HSE03 predicts that RhAu2Zn3 [P4/mmm] has a calculated band gap of 0.0 eV.

ωB97X predicts that monoclinic SrAlNbO₅ [C2/c] has a calculated band gap of 9.9 eV.

HSE12s gives monoclinic TiNbSi₄ [C2/m] a calculated band gap of 0.0 eV.

HSE12s predicts that rhombohedral MnFe₃Ni(112̄0) surface [R3m] (slab thickness = 4.8 Å) has a calculated band gap of 0.0 eV.

HISS gives a thin film exposing the (100) face of Pt₂ZnGa₂ (thickness ≈ 14 Å, indices referred to the ordered cell, In substituted for the outermost Ga) a calculated band gap of 0.0 eV.

PBEsol+DMFT predicts that the (100) surface of WPtNi2 [I-4m2] (3.6 Å film) has a calculated band gap of 0.0 eV.

HSEsol gives a 2D sheet of rhombohedral CaS₂C₂O₆F₆ [R3̄] (1-layer-thick film) a calculated band gap of 8.5 eV.

HSE predicts that orthorhombic Sr₂PtZn [Amm2] has a calculated band gap of 0.0 eV.

HSE gives orthorhombic Sr₂CdAs₂ [Cmc2₁] a calculated band gap of 1.2 eV.

HSE gives tetragonal MoAlSb(100) surface [I4mm] (slab thickness = 3.4 Å) a calculated band gap of 0.0 eV.

HSE gives cubic Mg₂ScPd(110) surface [F4̄3m] (slab thickness = 7.1 Å) a calculated band gap of 0.0 eV.

HISS gives trigonal Ir₂Pt(0001) surface [P3̄m1] (slab thickness = 6.7 Å) a calculated band gap of 0.0 eV.

PBEsol+SOC gives monoclinic MnS₆F₂ [C2/m] (remark: not the ground state) a calculated band gap of 1.0 eV.

DFT-LDA predicts that a 2D sheet of monoclinic TaW₂S₄Se₂ [Cm] (1-layer-thick film) has a calculated band gap of 0.0 eV.

HSE12s predicts that rhombohedral InSbSe₂ [R3̄m] has a calculated band gap of 0.0 eV.

r²SCAN predicts that the (100) surface of V7Cr [I4/mmm] (4.2 Å film) has a calculated band gap of 0.0 eV.